DFT results

Calculations on dissolved Ir in Ni2Al3 (P-3m1) (rich limits set by the pure elements or spontaneous vacancies, ignoring other compounds) with r2SCAN (remark: this method missed its lab check; this route is in doubt) yield an equilibrium activation energy for diffusion by the Al vacancy mechanism, relative to its most stable site (Ni-rich limit) of 4.15 eV and an activation energy for Al-vacancy-mediated diffusion at equilibrium under Al-rich conditions, referenced to the most stable site of 7.88 eV.